## TaRuCo2 [I4/mmm], (100) surface, 9.2 Å film
DFT-PBEsol results
DOS within ~0.2 eV of E$_{F}$: 1.296 states/eV per atom

## PtPd3Bi8 [R-3]
optPBE-vdW results
DOS within ~0.4 eV of E$_{F}$: 0.471 states/eV per atom

## InLa$_{3}$Ge [Fmmm], substitutional Si on the In site (SiIn), 1-in-6 replacement
DFT-r2SCAN results
lattice constant a: 7.400 Å
b lattice parameter: 9.616 Å
unit cell dimension c: 16.61 Å
mean dopant–nearest-neighbour distance: 2.772 Å
volume change per atom: -1.455 %

## Na2PdSe2 [Cmc21], (100) surface, 7.4 Å film
DFT-HSE06 results
E$_{vac}$ − E$_{VBM}$: 4.07 eV

## Zn$_{5}$MgS$_{5}$Se [Cm], neutral S vacancy (VS) (site 4 of 5), simulation box of 36 atoms
SG4 results
calculated widest band gap in the vicinity of the Fermi level: 2.001 eV
calculated HOMO-LUMO gap: 2.001 eV

## Ni$_{2}$PdTi$_{3}$ [P4/mmm]
EAM (force field) results
remark: doubtful: it relaxed to a cell whose proportions differ from the given one's by over 8%
isotropic shear modulus μ (Hill approximation): 35.93 GPa
Young's modulus E in the Hill approximation: 98.69 GPa
C$_{11}$: 146.0 GPa
C$_{12}$: 112.8 GPa
C$_{13}$: 127.8 GPa
C$_{33}$: 143.8 GPa

## cubic Rb3Bi [Fm-3m], (110) surface, 12.6 Å film
DFT-PBEsol results
γ$_{surf}$: 0.20 J/m2

## Ni2GeO4 [Fd-3m]
PBEsol+U results
largest single-site spin moment (m$_{max}$): 1.792 Bohr magnetons
lab value: ordered moment = 2.2 μB (spinel, for Ni, neutron diffraction)

## (11-20) SrAs surface [P-6m2], 14.4 Å thin film
optB88-vdW results
calculated band gap: 0.00 eV

## Gd2SiO5 [P21/c], Nd substituting for Gd (9-fold site), 1 in 8
DFT-PBEsol results
lattice constant a: 9.127 Å
b lattice parameter: 7.016 Å
unit cell dimension c: 6.733 Å
average bond length at the dopant site (9 nearest neighbors): 2.500 Å
volume change per atom: 0.629 %

## Pd3NiCu2 [P4/mmm], (110) surface, 8.3 Å film
DFT (LDA) results
DOS within ~0.2 eV of E$_{F}$: 1.056 states/eV per atom
spin polarization around the Fermi energy: -56.11 %
largest single-site spin moment (m$_{max}$): 0.853 Bohr magnetons

## In4NPAs2 [Pmm2], Al substituting for In (next to 1 N), 1 in 16
DFT-r2SCAN results
substitutional energy: -1.03 eV

## VTa$_{4}$Ti$_{3}$C$_{4}$ [P3m1], substitutional Nb on the Ti site ($\mathrm{Nb_{Ti}}$) (site 1 of 3), 1-in-12 replacement
r2SCAN+SOC results
DOS within ~0.4 eV of E$_{F}$: 0.561 states/eV per atom

## (010) Mo$_{8}$W$_{3}$Nb surface [Cmmm], 4.7 Å thin film
DFT-r2SCAN results
DOS within ~0.2 eV of E$_{F}$: 1.551 states/eV per atom

## magnesium orthosilicate (Mg$_{2}$SiO$_{4}$) [Cmc2$_{1}$], substitutional As on the Si site (AsSi), 1-in-6 replacement
r2SCAN+rVV10 results
cell spin magnetic moment: 1 Bohr magnetons
largest single-site spin moment (m$_{max}$): 0.211 Bohr magnetons

## (11-20) WMnBaO$_{6}$ surface [P312], 7.6 Å thin film
DFT-HSE06 results
calculated band gap: 2.84 eV

## Hf4ZrS10 [C2/m], sheet, 1 layer
HSE06+D3 results
average nearest-neighbour interatomic distance: 2.536 Å
distance between the outermost atomic planes: 2.884 Å
lattice constant a: 3.630 Å
b lattice parameter: 31.44 Å

## Hf2Ni2Zn3 [C2/m], (100) surface, 8.2 Å film
HISS+SOC results
remark: doubtful: it includes the strain energy of another functional's geometry
γ$_{surf}$: 2.07 J/m2

## (010) Ag$_{5}$IrCa$_{6}$ surface [Cmmm], 7.6 Å thin film
r2SCAN+D3(BJ)-ATM results
work function Φ: 3.12 eV

## InZn$_{3}$Mg$_{6}$Ca$_{4}$ [P1]
PET-MAD-S 1.6 (machine-learned potential) results
isotropic shear modulus μ (Hill approximation): 18.21 GPa
Young's modulus E in the Hill approximation: 46.20 GPa
highest Γ-point phonon frequency of the simulation cell: 265.0 cm⁻¹
mixing enthalpy with respect to C2/m Ca$_{2}$Mg$_{3}$Zn$_{2}$ and C2/m Ca$_{2}$Mg$_{3}$In$_{2}$: 6.073 meV/atom
VRH Poisson's ratio: 0.268
polycrystalline P-wave velocity: 4.434 km/s

## CuTa$_{4}$Te$_{4}$Se$_{4}$ [I-4m2], neutral interstitial B atom ($\mathrm{B_{i}}$), simulation box of 26 atoms
DFT-PBEsol results
DOS within ~0.4 eV of E$_{F}$: 0.411 states/eV per atom

## ZnCo$_{2}$Y$_{2}$ [Immm], substitutional Pt on the Co site (PtCo), 1-in-12 replacement
DFT-r2SCAN results
DOS within ~0.4 eV of E$_{F}$: 0.718 states/eV per atom
spin polarization around the Fermi energy: -22.38 %
cell spin magnetic moment: 6.208 Bohr magnetons
largest single-site spin moment (m$_{max}$): 1.355 Bohr magnetons

## PtRh$_{2}$Ru [I-4m2]
PET-OMAD-S (machine-learned potential) results
remark: without LO-TO splitting
highest optical phonon frequency at Γ: 215 cm⁻¹

## In$_{2}$Ba$_{6}$O [P2$_{1}$/c], neutral O vacancy (VO), simulation box of 36 atoms
DFT-HSE06 results
DOS within ~0.4 eV of E$_{F}$: 0.880 states/eV per atom